{"formula": "Ti2VO6", "sg": "P42/mnm", "xc": "HSE06", "computed smallest direct gap [eV]": 2.84}
{"formula": "monoclinic Y2WMoC3", "sg": "Cm, monoclinic", "xc": "r2SCAN", "⟨q_Bader⟩(Y) [e]": 1.73, "⟨q_Bader⟩(W) [e]": 1.01, "⟨q_Bader⟩(Mo) [e]": 0.86, "⟨q_Bader⟩(C) [e]": -1.77}
{"formula": "tetragonal YCu4In6", "sg": "I-42m, tetragonal", "xc": "r2SCAN", "elastic constant C11 [GPa]": 140, "elastic constant C12 [GPa]": 41.6, "elastic constant C13 [GPa]": 48.2, "elastic constant C33 [GPa]": 154, "elastic constant C44 [GPa]": 25.6, "elastic constant C66 [GPa]": 30.9}
{"formula": "stibivanite-2M (VSb2O5)", "xc": "r2SCAN+U", "electron occupation of the 3d subshell per vanadium atom": 3.1, "normalized first moment of the occupied V 3d projected density of states about the VBM [eV]": -3.09, "electron occupation of the 5s subshell per antimony atom": 1.5, "normalized first moment of the occupied Sb 5s projected density of states about the VBM [eV]": -6.99, "electron occupation of the 5p subshell per antimony atom": 1.5, "normalized first moment of the occupied Sb 5p projected density of states about the VBM [eV]": -4.51}